Within r2SCAN, LaYCuAg (F-43m) is found to have a wavelength (dip in reflectance) of 520 nm and a reflectance (dip in reflectance) of 33 %.
Within r2SCAN, TiNiRhGe (I-4m2, tetragonal) is found to have a wavelength (dip in reflectance) of 410 nm and a reflectance (dip in reflectance) of 50 %.